When C4H4CoN2O10V4 (P21/m) is calculated with r2SCAN+rVV10, the magnetisation μ_0M is 0.21 T. We ran r2SCAN on Cr2FeRh9 (P4/mmm) and found that its magnetisation μ_0M is 0.012 T and its spin polarization P at the Fermi energy is -30 %. We ran r2SCAN on FeCuZn4 (Cmmm) and found that its magnetisation μ_0M is 0.36 T and its spin polarization P at the Fermi energy is -18 %. We ran r2SCAN on Hf2TiPd9 (P4/mmm) and found that its magnetisation μ_0M is 0.019 T and its spin polarization P at the Fermi energy is 71 %. We ran r2SCAN on Sr3CaCu2 (C2/m) and found that its magnetisation μ_0M is 0.015 T and its spin polarization P at the Fermi energy is 2 %. When PuB4O8 (C2/c) is calculated with r2SCAN, the magnetisation μ_0M is 0.42 T. When Fe5Al (Cmmm) is calculated with r2SCAN, the magnetisation μ_0M is 2.06 T and the spin polarization P at the Fermi energy is -50 %. When K3Ca2PtO6 (C2/m) is calculated with r2SCAN, the magnetisation μ_0M is 0.066 T and the spin polarization P at the Fermi energy is -100 %. We ran r2SCAN on Rb2NpSi3O9 (P63/m) and found that its magnetisation μ_0M is 0.15 T. We ran r2SCAN on Fe6IrGe (R-3m) and found that its magnetisation μ_0M is 2.03 T and its spin polarization P at the Fermi energy is -41 %. When CoC6O2N6H8 (C2/m) is calculated with r2SCAN+rVV10, the magnetisation μ_0M is 0.15 T. We ran r2SCAN on FePt3Al (C2/c) and found that its magnetisation μ_0M is 0.62 T and its spin polarization P at the Fermi energy is -28 %. We ran r2SCAN on Zr6CrAs2 (P-62m) and found that its magnetisation μ_0M is 0.16 T and its spin polarization P at the Fermi energy is 35 %. We ran r2SCAN on Y3Mg2TiS8 (R-3m) and found that its magnetisation μ_0M is 0.035 T. When CeSbOSe2 (P21/m) is calculated with r2SCAN, the magnetisation μ_0M is 0.086 T and the spin polarization P at the Fermi energy is 83 %. We ran r2SCAN+U on Ni3OF5 (P2/m) and found that its magnetisation μ_0M is 0.35 T.